DFT results

TlOBr [Pmmn, no. 59]; r2SCAN+rVV10; thallium electric field gradient (Vzz): -11.8 ×10²¹ V/m²; (Vxx − Vyy)/Vzz at the Tl site: 0.63; bromine electric field gradient (Vzz): -29.1 ×10²¹ V/m²; (Vxx − Vyy)/Vzz at the Br site: 0.00; Br quadrupolar coupling constant CQ (absolute value): 217 MHz; max. NQR freq. (Br): 108 MHz
IrCuNaBr₆ [P3̄1c, no. 163]; r2SCAN+rVV10; magnetization: 0.050 T; spin polarization of the density of states at the Fermi level: -100 %
BaK₄Si₃O₉ [Ama2, no. 40]; r2SCAN; E(VB) − E(VB−1): 0.00 eV
MgAg₂SrF₆ [P2₁/c, no. 14]; r2SCAN; E(VB) − E(VB−1): 0.00 eV